Si: the Si(001) surface with 1 P and 1 H added, and 3 Si removed, structure 68e887; DFT-r2SCAN; E − E_start: -0.76 eV
HfO2: monoclinic HfO2 with 1 C, 1 F and 3 H added, and 1 O removed, structure 658150; PBEsol; E − E_start: -3.48 eV